First-principles data

formula, case, theory, remark, electron affinity [eV]
Ge1 S2 Sb2 Te2, freestanding sheet, HSE06@PBE, doubtful, 4.41
cobaltous chloride (CoCl2), "freestanding sheet, isotropic in-plane strain of +3.6%", hybrid DFT (HSE06), -, 4.10
ordered W0.5Mo0.5O3, freestanding sheet, HSEsol, doubtful, 7.68
GeSb2Te4, "sheet, +1% biaxial strain in its plane", hybrid DFT (HSE06), doubtful, 4.38
HfSTe, sheet, hybrid DFT (HSE06), doubtful, 4.56
Bi2 Ge1 Te4, freestanding sheet, DFT (PBEsol), -, 4.22
germanium(II) selenide (GeSe), "freestanding sheet, isotropic in-plane strain of +1.5%", r²SCAN+rVV10, -, 3.37
In3GaSe3S, "sheet, -1.5% biaxial strain in its plane", HSE06@PBE, -, 3.81